Crystal, Space group, Case, Method, Work function [eV]
ScTi2N2, Immm, "(010) surface, 6.2 Å film", DFT-r2SCAN, 3.09
tetragonal Cu2Ag3, #139, "(110) surface plane, t_film = 7.9 Å", DFT (LDA), 4.78
monoclinic Zn2Zr4S, #12, "(010) surface plane, t_film = 9.4 Å", DFT-r2SCAN, 3.41
tetragonal Ru5TaTi4, #123, "(110) surface plane, t_film = 8.7 Å", vdW-DF3-opt2, 4.78
trigonal Zr6CN2, #162, "(10-10) surface plane, t_film = 19.6 Å", DFT (LDA), 3.27
tetragonal CuIr8, #139, "(110) surface plane, t_film = 11.4 Å", DFT-HSE06, 5.71
alpha-IrV, -, "(100) surface plane, t_film = 11.5 Å", DFT-r2SCAN, 4.66
tetragonal Cu4Pt3, #139, "(001) surface plane, t_film = 12.1 Å", DFT-HSE06, 5.70